volume diffusion of zinc in rhodium; RPBE (remark: the same calculation in r2SCAN missed its lab check); total activation energy for diffusion: 3.24 eV
Mg diffusion along the Σ = 5 symmetrical [001] tilt boundary on the (210) plane in body-centred cubic Mo; r2SCAN meta-GGA (remark: this method missed its lab check; may depend on the cell's width); activation energy for diffusion along [001] (including any defect formation energy): 2.83 eV; activation energy for diffusion along [12̄0] (including any defect formation energy): 3.32 eV; minimum activation energy over directions, referenced to bulk diffusion: -1.48 eV; lowest grain-boundary diffusion activation energy relative to bulk, including the segregation energy: -2.13 eV